Computed values

| crystal | symmetry | theory | interband ε2 (3 eV) | interband ε2 (5 eV) |
|---|---|---|---|---|
| orthorhombic Ti2TaMo3 | Cmmm | r2SCAN | 18 | 16 |